Computed values

At the PBE level, neutral interstitial S in Janus PtSSe (27-atom supercell, elemental reference states) (remark: doubtful: it includes the strain energy of another functional's geometry) shows a formation enthalpy of 3.4 eV.
At the optB88-vdW level, a neutral Ge vacancy in a sheet of GeSb2Se4 (28-atom supercell, elemental reference states) (remark: doubtful: it includes the strain energy of another functional's geometry) shows a formation enthalpy of 1.7 eV.
According to r2SCAN, neutral interstitial Li in ZrHfYLi [P3m1] (36-atom supercell, elemental reference states) (remark: doubtful: it includes the strain energy of another functional's geometry) has a formation enthalpy of -0.6 eV.
According to PBEsol, a neutral Cu vacancy (next to 8 Al and 6 Cu) in Al6Cu5Ir [Pmmm] (24-atom supercell, elemental reference states) has a formation enthalpy of 0.4 eV.
According to LDA, a neutral Se-on-S antisite in ordered WS0.5Se1.5 [P3m1] (24-atom supercell, elemental reference states) (remark: doubtful: it includes the strain energy of another functional's geometry) has a formation enthalpy of 0.8 eV.
According to LDA, a neutral As vacancy in Ga2NAs [P3m1] (36-atom supercell, elemental reference states) (remark: doubtful: it includes the strain energy of another functional's geometry) has a formation enthalpy of 1.1 eV.
At the r2SCAN+rVV10 level, a neutral Fe vacancy (8-fold site) in AlCo2Fe3 [P4/mmm] (24-atom supercell, elemental reference states) (remark: doubtful: it includes the strain energy of another functional's geometry) shows a formation enthalpy of 2.2 eV.
According to PBEsol, a neutral Mg vacancy (site 3 of 3) in ZnMg5O6 [C2/m] (24-atom supercell, elemental reference states) has a formation enthalpy of 8.3 eV.
According to LDA, a neutral Fe vacancy in FeLaSi [P4/nmm] (24-atom supercell, elemental reference states) (remark: doubtful: it includes the strain energy of another functional's geometry) has a formation enthalpy of 1.7 eV.
According to MACE-MPA-0 (machine-learned potential), a neutral Ga vacancy in ordered InGa0.5Al0.5O3 [R3] (40-atom supercell, elemental reference states) has a formation enthalpy of 7.5 eV.
According to PBE, a neutral O vacancy in Zr3O [P6322] (supercell size: 24 atoms, chemical potential limit: O-rich) has a formation enthalpy of 5.7 eV.
According to PBEsol, a neutral Na-on-Pb antisite in PbHgNa2Li4 [P4/mmm] (32-atom supercell, elemental reference states) has a formation enthalpy of 1.3 eV.
According to PBE, a neutral N vacancy (next to 6 Zr) in Hf3Zr2N5 [R-3m] (30-atom cell, from the pure elements) has a formation enthalpy of 3.0 eV.
At the PBEsol level, a neutral Si-on-Co antisite in fluorite-type CoSi2 [Fm-3m] (24-atom cell, Co-rich) shows a formation enthalpy of 3.2 eV.
According to PBE, a neutral O interstitial in HfO2 [Pbca] (24-atom cell, O-rich) has a formation enthalpy of 1.4 eV.
According to EAM (force field), the neutral vacancy in face-centered cubic Ru (27-atom supercell, elemental reference states) has a formation enthalpy of 1.9 eV.
According to r2SCAN+D3(BJ)-ATM, a neutral Al-on-Sc antisite (site 1 of 2) in ordered Sc0.5Al0.5N [C2/m] (24-atom supercell, elemental reference states) has a formation enthalpy of 1.5 eV.
At the MACE-MPA-0+D3(BJ) (machine-learned potential) level, a neutral Ge vacancy (4-fold site) in ordered Ge2Sn0.5Si0.5N4 [R3m] (28-atom supercell, elemental reference states) shows a formation enthalpy of 6.6 eV.
According to r2SCAN, a neutral In-on-Sc antisite in ScAl2InO6 [R3] (40-atom cell, from the pure elements) has a formation enthalpy of 5.0 eV.
At the PBE level, a neutral Ga vacancy in CuAu-type In0.5Ga0.5As (32-atom supercell, elemental reference states) (remark: doubtful: it includes the strain energy of another functional's geometry) shows a formation enthalpy of 2.6 eV.
At the PET-OMAD-S (machine-learned potential) level, a neutral In vacancy (6-fold site) in Ni2In3 [P-3m1] (30-atom cell, In-rich) shows a formation enthalpy of 2.0 eV.
At the revPBE level, a neutral Cd-on-Zn antisite in ordered Cd0.75Zn0.25S [P3m1] (32-atom supercell, elemental reference states) (remark: doubtful: it includes the strain energy of another functional's geometry) shows a formation enthalpy of 0.4 eV.
According to r2SCAN, a neutral W vacancy in a sheet of WNbS2Se2 (36-atom supercell, elemental reference states) (remark: doubtful: it includes the strain energy of another functional's geometry) has a formation enthalpy of 5.0 eV.
At the MACE-MPA-0 (machine-learned potential) level, a neutral Sn-on-Ge antisite in ordered Sn0.25Ge0.5Si0.25O2 [C2/m] (36-atom supercell, elemental reference states) shows a formation enthalpy of 0.3 eV.
According to r2SCAN, neutral interstitial C in AlCrMo [I4mm] (27-atom supercell, elemental reference states) (remark: doubtful: it includes the strain energy of another functional's geometry) has a formation enthalpy of 0.0 eV.
At the MACE-MPA-0 (machine-learned potential) level, a neutral As-on-Al antisite in zinc-blende AlAs [F-43m] (54-atom cell, As-rich) shows a formation enthalpy of 0.8 eV.
According to PBE+D3(BJ), a neutral Zn-on-Ge antisite in chalcopyrite-type ZnGeP2 (32-atom supercell, elemental reference states) (remark: doubtful: it includes the strain energy of another functional's geometry) has a formation enthalpy of 1.2 eV.
According to optB86b-vdW, a neutral O vacancy (site 4 of 4) in Sn5CdO6 [Pmm2] (24-atom supercell, elemental reference states) (remark: doubtful: it includes the strain energy of another functional's geometry) has a formation enthalpy of 3.3 eV.
According to RPBE, neutral interstitial Sb in half-Heusler MnIrSb (24-atom supercell, elemental reference states) (remark: doubtful: it includes the strain energy of another functional's geometry) has a formation enthalpy of 2.3 eV.
According to MACE-MPA-0 (machine-learned potential), a neutral B vacancy (site 2 of 3) in LaB12Pb [P4/mmm] (28-atom supercell, elemental reference states) has a formation enthalpy of 2.6 eV.
At the MACE-MPA-0 (machine-learned potential) level, neutral interstitial Cu in Si2GeO6 [C2] (54-atom supercell, elemental reference states) shows a formation enthalpy of 2.1 eV.
At the r2SCAN level, a neutral N vacancy (next to 6 Sc) in Sc2InN3 [P-3m1] (under +3% of biaxial strain in the (0001) plane ({111} on the underlying cubic axes), 24-atom cell, from the pure elements) shows a formation enthalpy of 4.7 eV.